First-principles data

Formula & Symmetry & Method & Calculated band gap [eV] \\
\hline
Ca$_3$SrO$_4$ & Cmmm & HSE06 & 5.06 \\
Mg$_5$TiSn$_2$ & C222 & PBEsol & 0.00 \\